Computed values

## PtCuAl (Ima2), (010) facet, 13.1 Å thick film
RPBE results
remark: doubtful: it includes the strain energy of another functional's geometry
surface energy per unit area: 1.11 J/m^2

## In2Al2P3As (Amm2)
GLLB-SC results
calculated band-gap energy: 2.44 eV

## Sc2In2AlGaN6 (Pmm2)
PBE results
cell parameter a: 3.153 angstrom
b-axis lattice constant: 4.565 angstrom
cell length c: 9.433 angstrom

## Zn2SeS (P2)
PBE+D3(BJ) results
calculated band-gap energy: 1.15 eV

## Ni2Cu3 (Immm), (001) facet, 12.7 Å thick film
PBE results
mean NN distance: 2.464 angstrom
z_max − z_min of the slab's atomic positions: 11.21 angstrom
shortest interatomic distance: 2.449 angstrom

## rock-salt ZrN, (110) facet, 6.4 Å thick film
PBEsol results
surface energy per unit area: 2.94 J/m^2

## Pd2Ni3 (C2/m), (100) facet, 7.4 Å thick film
PET-OMat-S (machine-learned potential) results
surface energy per unit area: 1.90 J/m^2

## SnSi2CGe2 (Imm2), neutral germanium-on-tin antisite defect (Ge_{Sn}), relative to the pure elements, supercell of 30 atoms
LDA results
formation energy E_f: -0.16 eV

## TaWO4 (Cmmm)
PBE results
cell parameter a: 7.054 angstrom
b-axis lattice constant: 7.098 angstrom
cell length c: 2.789 angstrom
mass per unit volume: 10.20 g cm⁻³
mean NN distance: 2.011 angstrom
shortest interatomic distance: 1.989 angstrom

## MoSi2C3 (Imm2)
SevenNet-l3i5 (machine-learned potential) results
remark: without LO-TO splitting
highest Γ-point phonon frequency: 792 cm-1

## SiGe5N8 (Pm), neutral vacant nitrogen site (Va_{N}) (site 7 of 8), relative to the pure elements, supercell of 28 atoms
LDA results
remark: doubtful: it includes the strain energy of another functional's geometry
formation energy E_f: 3.24 eV

## MoCrSi2 (P21), (001) surface, 4.7 Å film
PBEsol results
surface energy per unit area: 2.44 J/m^2

## In3NPAs (Cm), (010) facet, 8.1 Å thick film
HSE06+D3(BJ) results
CBM depth below vacuum: 4.05 eV

## Li2TaSbO6 (R3), neutral vacant antimony site (Va_{Sb}), 40-site supercell
r²SCAN results
total spin magnetic moment of the cell: 5 Bohr magnetons
largest single-site spin moment (m_max): 0.865 Bohr magnetons

## HfSiO4 (Cmmm), (010) facet, 13.0 Å thick film
r2SCAN+D3(BJ)-ATM results
calculated band-gap energy: 2.16 eV
experiment: bulk HfSiO4 (amorphous): band gap 6.0 eV

## Co3Ge2 (P-6m2), (11-20) surface, 7.8 Å film
r2SCAN+rVV10 results
remark: doubtful: it includes the strain energy of another functional's geometry
surface energy per unit area: 1.76 J/m^2